DFT results

| crystal | case | method | remark | entropy change of the reaction at 298 K and 1 bar [J/(mol K)] | ΔZPE of reaction [kJ/mol] |
|---|---|---|---|---|---|
| the gas-phase reaction Zr(N(CH3)2)4 + cyclo[CH2SiH2CH2SiH2] → Zr(CH2SiH2CH2SiH2N(CH3)2)(N(CH3)2)3 | second reactant: a molecular model of a carbosilane ring of two Si; surface modeled: a low-k organosilicate | ωB97X-D3(BJ) | the new group bends back onto the metal, which a surface may not allow | -213.4 | 12.8 |
| gas-phase ligand-exchange reaction Al(CH3)2Cl + BH3 → AlH(CH3)Cl + BH2CH3 | - | ωB97X-D3(BJ) | - | 17.8 | 1.9 |
| gas-phase insertion pathway from BBr3 + SiH2 to BBr2SiH2Br | - | ωB97X-D3(BJ) | - | -142.5 | 16.6 |
| gas-phase ligand-exchange reaction BBr3 + AlH(CH3)2 → BHBr2 + Al(CH3)2Br | - | ωB97X-D3(BJ) | - | 9.5 | 7.9 |
| gas-phase reaction MoOCl4 + cyclo[OSiH2OSiH2OSiH2OSiH2] → MoO(OSiH2OSiH2OSiH2OSiH2Cl)Cl3 | second reactant: a molecular model of a siloxane ring of four Si; surface modeled: silica | ωB97X-D3(BJ) | the new group bends back onto the metal, which a surface may not allow | -190.3 | 5.3 |
| gas-phase reaction Al(CH3CH(CH3)O)(CH3)2 + cyclo[CH2SiH2CH2SiH2] → Al(CH2SiH2CH2SiH2OCH(CH3)2)(CH3)2 | second reactant: a molecular model of a carbosilane ring of two Si; surface modeled: a low-k organosilicate | ωB97X-D3(BJ) | the new group bends back onto the metal, which a surface may not allow; the bond is only partly broken in the product | -208.3 | 10.6 |
| gas-phase ligand-exchange reaction Zn(CH3)2 + AlH3 → ZnH(CH3) + AlH2(CH3) | - | ωB97X-D3(BJ) | - | 13.4 | 1.2 |
| gas-phase insertion pathway from Pt(CH3)2(CO)2 + SiH2 to Pt(SiH2CH3)(CH3)(CO)2 | - | ωB97X-D3(BJ) | - | -157.2 | 16.3 |
| formation of IrF5 and SiCl3F from IrF6 and SiCl3 via gas-phase abstraction | - | ωB97X-D3(BJ) | a ground state's spin is unsure | 25.9 | -0.6 |
| the gas-phase addition WO2Cl2 + CH4 → W(CH3O)(OH)Cl2 | - | ωB97X-D3(BJ) | - | -97.8 | 9.7 |
| formation of In(CH2)(CH3)2 and CH4 from In(CH3)3 and CH3 via gas-phase abstraction | - | ωB97X-D3(BJ) | - | -3.5 | 6.4 |
| gas-phase reaction between MoOF4 and atomic H yielding MoOF3 and HF by abstraction | - | ωB97X-D3(BJ) | - | 72.6 | 14.0 |
| gas-phase reaction between Al(CH3)2Cl and atomic Cl yielding Al(CH2)(CH3)Cl and HCl by abstraction | - | ωB97X-D3(BJ) | - | 21.0 | -14.7 |
| gas-phase formation of Zn(C2H5)(HCOO) and C2H6 from Zn(C2H5)2 and HCOOH by protonolysis | - | ωB97X-D3(BJ) | - | -21.8 | 0.8 |
| the gas-phase ligand exchange MoF5 + BH3 → MoHF4 + BH2F | - | ωB97X-D3(BJ) | - | 11.0 | 4.8 |
| gas-phase ligand exchange Ir(EtCp)(chd) + AlH3 → IrH(chd) + AlH2(EtCp) | chd: 1,3-cyclohexadiene | ωB97X-D3(BJ) | - | 51.3 | 2.3 |
| gas-phase abstraction Ru(EtCp)2 + H → Ru(cyclo[C(CHCH3)CHCHCHCH])(EtCp) + H2 | - | ωB97X-D3(BJ) | - | 34.6 | -11.8 |
| gas-phase silyl group transfer between SiH2Cl2 and Si2Cl6 producing SiH2ClSiCl3 and SiCl4 | - | ωB97X-D3(BJ) | - | 4.9 | -0.9 |
| gas-phase insertion pathway from CuCl + SiCl2 to Cu(SiCl3) | - | ωB97X-D3(BJ) | - | -158.7 | 6.2 |
| gas-phase protolysis Pt(acac)2 + HI → Pt(acac)I + Hacac | Hacac: acetylacetone (enol), acac: acetylacetonate | ωB97X-D3(BJ) | - | 80.6 | 6.0 |
| the gas-phase protolysis GeH4 + HCl → GeH3Cl + H2 | - | ωB97X-D3(BJ) | - | -9.7 | -4.9 |
| gas-phase formation of Ti(NH2NH)Cl3 and HCl from TiCl4 and N2H4 by protonolysis | - | ωB97X-D3(BJ) | - | -3.9 | -12.3 |
| the gas-phase ligand exchange BCl3 + Al(CH3)3 → BCl2CH3 + Al(CH3)2Cl | - | ωB97X-D3(BJ) | - | 15.1 | 5.3 |
| gas-phase ligand-exchange reaction GeCl4 + Al(CH3)3 → GeCl3CH3 + Al(CH3)2Cl | - | ωB97X-D3(BJ) | - | 15.7 | 5.5 |